DFT results

formula & symmetry & functional & computed bandgap energy [eV] \\
\hline
Rb2CdGeTe4 & I-42m, no. 121 & HSE06 & 1.52 \\